Computed values

When CaSe2C2N2 (C2/c) (gap: HSE06, wavelength: 589, thickness: 500) is calculated with r2SCAN with independent particles and HSE06's gap, at long wavelengths, the index of refraction n(λ → ∞) at the independent-particle level is 2.03 and the Δn(ω→0) in the IPA is 0.515. When the (001) facet of IrTi3O (Cmcm) is calculated with DFT-r2SCAN, the surface energy γ is 2.1 J/m². We ran r2SCAN+rVV10 on the (112) surface of Sr2CuTeO6 (I4/m) (remark: a learned potential puts a cut that couldn't be used 0.10 J/m² lower) and found that its CBM depth below vacuum (semi-local functional) is 5.39 eV and its E_vac − E_VBM (semilocal DFT) is 6.18 eV. When WAl5 (P6322) is calculated with DFT-r2SCAN (remark: −2.28 eV on another face), the Ead of O using r²SCAN is -2.074 eV.